First-principles data

Compound & Symmetry & Method & net magnetization [μ_B/atom] \\
\hline
BaZrGe$_{3}$O$_{9}$ & P-6c2 & r²SCAN & 0.0 \\
ScIn(AsO$_{4}$)$_{2}$ & C2/m & HSE06 & 0.0 \\